Calculated properties

Crystal  Symmetry  Theory  Remark  Result
SnSb7  R3m, rhombohedral  SCAN  -  electronic DOS in a window of about ±0.2 eV centered on the Fermi energy 0.361 states/eV per atom
cubic Cd2SnO4  -  revPBE  doubtful: it includes the strain energy of another functional's geometry  E − E(Imma) 100.4 meV per atom